First-principles data

Within r2SCAN+rVV10, zinc blende Al₀.₇₅Sc₀.₂₅N co-doped with 2.08% Mg and 2.08% Zr on the cation sites (stress-free, one quasi-random Al34Sc12ZrMgN48 cell) is found to have a mean atomic charge of Al from Bader analysis of 2.48 e, a mean atomic charge of Sc from Bader analysis of 1.86 e, a mean atomic charge of Mg from Bader analysis of 1.68 e, a mean atomic charge of Zr from Bader analysis of 2.27 e and a mean atomic charge of N from Bader analysis of -2.31 e. Within r2SCAN+rVV10, layered hexagonal Al₀.₆₇Sc₀.₃₃N with its layers held flat and As on 2.08% of the anion sites (stress-free, one quasi-random Al32Sc16N47As cell) is found to have a mean atomic charge of Al from Bader analysis of 2.50 e, a mean atomic charge of Sc from Bader analysis of 1.88 e, a mean atomic charge of N from Bader analysis of -2.30 e and a mean atomic charge of As from Bader analysis of -2.11 e. monoclinic (P21/c) ZrO2 with Al on 12.5% of the cation sites and compensating vacancies on 3.12% of the O sites, with the dopants filling adjacent cation planes in turn, normal to the polar phase's c axis (stress-free, Zr28Al4O62 cell) was studied in r2SCAN+rVV10 (remark: the monoclinic phase is strongly distorted), where its mean atomic charge of Al from Bader analysis equals 2.59 e, its mean atomic charge of Zr from Bader analysis equals 2.68 e and its mean atomic charge of O from Bader analysis equals -1.38 e. vacancy-compensated Al-doped Hf₀.₂₅Zr₀.₇₅O₂ (monoclinic, P21/c) with 12.5% Al on cation sites and 3.12% vacancies on O sites (stress-free, one quasi-random Zr21Hf7Al4O62 cell) was studied in r2SCAN+rVV10, where its mean atomic charge of Al from Bader analysis equals 2.59 e, its mean atomic charge of Zr from Bader analysis equals 2.67 e, its mean atomic charge of Hf from Bader analysis equals 2.71 e and its mean atomic charge of O from Bader analysis equals -1.38 e. Within r2SCAN+rVV10, HfO₂ in the antipolar Pbca structure, dual-substituted on the cation sublattice with 3.12% Al and 3.12% V (stress-free, one quasi-random Hf30AlVO64 cell) is found to have a mean atomic charge of Al from Bader analysis of 2.60 e, a mean atomic charge of Hf from Bader analysis of 2.73 e, a mean atomic charge of V from Bader analysis of 2.33 e and a mean atomic charge of O from Bader analysis of -1.36 e.